DFT results

At the BEEF-vdW level, Ni2La2GeSi (space group P-6m2, No. 187) shows a density of states within about 0.2 eV of the Fermi energy of 0.945 states/eV per atom.

At the r2SCAN meta-GGA level, Ir5Ru4 (space group I4/mmm, No. 139) shows a density of states within about 0.2 eV of the Fermi energy of 0.859 states/eV per atom.

According to mBEEF, the (100) facet of PtIrLaSi2 (space group P4/nmm, No. 129) (4.2-Å-thick slab) has a density of states within about 0.2 eV of the Fermi energy of 0.802 states/eV per atom.

According to BEEF-vdW, the (110) facet of RhIrFeSc (space group F-43m, No. 216) (8.7-Å-thick slab) has a density of states within about 0.2 eV of the Fermi energy of 0.647 states/eV per atom, a degree of spin polarisation around E_F of -19.01 % and a maximum site-projected spin moment of 3.120 μB.

According to MS-B86bl, a (10-10) film of PdZr6Se2 (about 13 Å thick, orientation given in the ordered crystal's axes, with hafnium in place of the outermost zirconium) has a density of states within about 0.2 eV of the Fermi energy of 0.870 states/eV per atom.

According to HSE06 hybrid DFT, Al3PdY3Si2 (space group P-62m, No. 189) has a density of states within about 0.2 eV of the Fermi energy of 0.327 states/eV per atom.

At the OFR2 level, RuSrSb2 (space group P4/nmm, No. 129) (remark: doubtful) shows a density of states within about 0.2 eV of the Fermi energy of 0.391 states/eV per atom.

At the SOGGA level, the (11-20) surface of IrCo2Pt (space group R-3m) (7.9 Å film) shows a density of states within about 0.2 eV of the Fermi energy of 1.492 states/eV per atom, a degree of spin polarisation around E_F of -34.54 % and a maximum site-projected spin moment of 1.975 μB.

According to r2SCAN meta-GGA, the (110) facet of Mo2TaSi6 (space group C2/m, No. 12) (8.5-Å-thick slab) has a density of states within about 0.2 eV of the Fermi energy of 0.411 states/eV per atom.

According to GGA-PBEsol, the (110) facet of half-Heusler PdMgSb (19.9-Å-thick slab) has a density of states within about 0.2 eV of the Fermi energy of 0.436 states/eV per atom.

According to GGA-PBEsol, the (11-20) facet of GaV2C (space group R3m, No. 160) (5.8-Å-thick slab) has a density of states within about 0.2 eV of the Fermi energy of 0.757 states/eV per atom, a degree of spin polarisation around E_F of 23.47 % and a maximum site-projected spin moment of 0.696 μB.

At the HISS level, the (100) surface of Nb3Ru4Cu (space group I4/mmm) (11.0 Å film) shows a density of states within about 0.2 eV of the Fermi energy of 0.359 states/eV per atom.

At the HSE03+SOC level, AuScBa (space group P4/nmm, No. 129) shows a density of states within about 0.2 eV of the Fermi energy of 1.120 states/eV per atom.

At the DFT-LDA level, the (11-20) facet of ZnAuRh2Ba4 (space group P-6m2, No. 187) (9.0-Å-thick slab) shows a density of states within about 0.2 eV of the Fermi energy of 0.693 states/eV per atom.

According to GGA-PBEsol, Ru3CoNiAl5 (space group P4mm) has a density of states within about 0.2 eV of the Fermi energy of 0.568 states/eV per atom, a Voigt–Reuss–Hill shear modulus of 112.5 GPa, a Young's modulus (Voigt–Reuss–Hill average) of 284.6 GPa, an elastic tensor component C11 of 313.9 GPa, an elastic tensor component C12 of 143.6 GPa and an elastic tensor component C13 of 140.0 GPa.

According to r2SCAN meta-GGA, the (110) facet of RuWTaTi (space group P4mm, No. 99) (13.3-Å-thick slab) has a density of states within about 0.2 eV of the Fermi energy of 0.813 states/eV per atom.